| crystal | space group | system | measured | functional | result |
|---|---|---|---|---|---|
| Nb<sub>2</sub>O<sub>5</sub> | I4<sub>1</sub>/amd | - | Nb2O5 (phase not stated): band gap = 3.4 eV (n-type) | HSE | theoretical band gap 3.00 eV |
| ZrMoC2 | P63/mmc | no spin | - | r²SCAN | formation energy -0.59 eV/atom |
| AsGaSi<sub>2</sub> | R3m | - | - | an independent-particle absorption spectrum (r2SCAN, shifted to HSE06's gap) | electronic permittivity by independent particles 10.90; long-wave birefringence by independent particles 0.116; long-wave refractive index by independent particles 3.30; spread of the onset of absorption between polarisations 0.74 eV; theoretical height of the onset of absorption above the band gap 0.71 eV |
| Br<sub>4</sub>SeW | Cc | - | - | r²SCAN | formation energy -0.54 eV/atom |